{"formula": "TiReS4", "sg": "P-6m2", "case": "on the lattice of WReS4", "xc": "r²SCAN", "density of states N(E) averaged over approximately EF ± 0.2 eV [states/eV per atom]": 0.544, "spin polarization around the Fermi energy [%]": 60.15, "largest local magnetic moment (spin contribution) [μB]": 0.610}
{"formula": "AgCuAl6", "sg": "P4/mmm", "xc": "GGA-PBE", "density of states N(E) averaged over approximately EF ± 0.2 eV [states/eV per atom]": 0.351}
{"formula": "Fe2CoNi", "sg": "Pmm2", "case": "on the lattice of Fe2PdNi", "xc": "GGA-PBEsol", "density of states N(E) averaged over approximately EF ± 0.2 eV [states/eV per atom]": 0.940, "⟨vF⟩ [10⁵ m/s]": 2.618, "spin polarization around the Fermi energy [%]": -66.74, "largest local magnetic moment (spin contribution) [μB]": 2.787}
{"formula": "NiAl2", "sg": "C2/m", "case": "-2.25% biaxial strain in the (001) plane, other dimensions held", "xc": "GGA-PBEsol", "density of states N(E) averaged over approximately EF ± 0.2 eV [states/eV per atom]": 0.330, "strain energy per atom [meV/atom]": 13.73, "mean in-plane stress (negative in compression) [GPa]": -7.707}
{"formula": "IrO2", "sg": "P42/mnm", "case": "-2% uniaxial strain along [110]", "xc": "GGA-PBEsol", "density of states N(E) averaged over approximately EF ± 0.2 eV [states/eV per atom]": 0.463, "strain energy per atom [meV/atom]": 6.631, "tension-positive uniaxial stress [GPa]": -10.23}
{"formula": "MnCrF4", "sg": "Cmmm", "xc": "GGA-PBEsol", "density of states N(E) averaged over approximately EF ± 0.2 eV [states/eV per atom]": 0.360, "spin polarization around the Fermi energy [%]": -100, "largest local magnetic moment (spin contribution) [μB]": 4.483}
{"formula": "Ba2TiTaO6", "sg": "P4/mmm", "xc": "GGA-PBE", "density of states N(E) averaged over approximately EF ± 0.2 eV [states/eV per atom]": 0.235}
{"formula": "D03 LaMg3", "xc": "PBE+D3", "density of states N(E) averaged over approximately EF ± 0.2 eV [states/eV per atom]": 0.515, "⟨vF⟩ [10⁵ m/s]": 5.425}
{"formula": "InAlSTe2", "case": "sheet", "xc": "GGA-PBE", "density of states N(E) averaged over approximately EF ± 0.2 eV [states/eV per atom]": 0.288}
{"formula": "Ru3Ir", "sg": "P-6m2", "xc": "r²SCAN", "density of states N(E) averaged over approximately EF ± 0.2 eV [states/eV per atom]": 0.738, "⟨vF⟩ [10⁵ m/s]": 6.231}
{"formula": "Al4C2Sn", "sg": "R3m", "xc": "GGA-PBE", "density of states N(E) averaged over approximately EF ± 0.2 eV [states/eV per atom]": 0.236}
{"formula": "Zr4C3N", "sg": "R-3m", "xc": "GGA-PBE", "density of states N(E) averaged over approximately EF ± 0.2 eV [states/eV per atom]": 0.166}
{"formula": "Fe5CoPtNi", "sg": "P4/mmm", "xc": "GGA-PBE", "density of states N(E) averaged over approximately EF ± 0.2 eV [states/eV per atom]": 0.966, "spin polarization around the Fermi energy [%]": -47.98, "largest local magnetic moment (spin contribution) [μB]": 2.626}
{"formula": "Pt3NiSi4", "sg": "Pm", "case": "+2% biaxial strain in the (001) plane", "xc": "GGA-PBE", "density of states N(E) averaged over approximately EF ± 0.2 eV [states/eV per atom]": 0.262, "strain energy per atom [meV/atom]": 8.697, "mean in-plane stress (negative in compression) [GPa]": 4.744}
{"formula": "Sr2PbSnO6", "sg": "P4/mmm", "xc": "GGA-PBE", "remark": "doubtful", "density of states N(E) averaged over approximately EF ± 0.2 eV [states/eV per atom]": 0.065}
{"formula": "InAuNiSn", "sg": "P3m1", "xc": "GGA-PBE", "density of states N(E) averaged over approximately EF ± 0.2 eV [states/eV per atom]": 0.500, "⟨vF⟩ [10⁵ m/s]": 7.643}
{"formula": "Ta4Si3Ge", "sg": "Pmmm", "xc": "GGA-PBE", "density of states N(E) averaged over approximately EF ± 0.2 eV [states/eV per atom]": 0.416}
{"formula": "IrPtSi2", "sg": "P21/m", "xc": "r²SCAN", "density of states N(E) averaged over approximately EF ± 0.2 eV [states/eV per atom]": 0.125}
{"formula": "TiWCo4", "sg": "F-43m", "xc": "r²SCAN", "density of states N(E) averaged over approximately EF ± 0.2 eV [states/eV per atom]": 0.722, "spin polarization around the Fermi energy [%]": -12.44, "largest local magnetic moment (spin contribution) [μB]": 1.486}
{"formula": "TaReS2Se2", "sg": "P3m1", "xc": "DFT-LDA", "density of states N(E) averaged over approximately EF ± 0.2 eV [states/eV per atom]": 0.760}
{"formula": "PbSi3C2Ge2", "sg": "Amm2", "case": "at 10 GPa", "xc": "DFT-LDA", "density of states N(E) averaged over approximately EF ± 0.2 eV [states/eV per atom]": 0.230}
{"formula": "HfZr2Ta2N5", "sg": "R-3m", "xc": "rSCAN", "density of states N(E) averaged over approximately EF ± 0.2 eV [states/eV per atom]": 0.329}
{"formula": "CsKFe4As4", "sg": "Cmmm", "case": "-2.25% uniaxial strain along [100]", "xc": "GGA-PBE", "density of states N(E) averaged over approximately EF ± 0.2 eV [states/eV per atom]": 0.781, "spin polarization around the Fermi energy [%]": -61.70, "largest local magnetic moment (spin contribution) [μB]": 0.979, "strain energy per atom [meV/atom]": 2.736, "tension-positive uniaxial stress [GPa]": -1.800}
{"formula": "InAgSe", "sg": "P4/mmm", "xc": "optB86b-vdW", "remark": "doubtful", "density of states N(E) averaged over approximately EF ± 0.2 eV [states/eV per atom]": 0.487, "⟨vF⟩ [10⁵ m/s]": 5.474}